compound; symmetry; method; average DOS within approximately ±0.4 eV of the Fermi level [states/eV per atom]
orthorhombic Hf₂TiN₃; Immm, orthorhombic; PW91; 0.371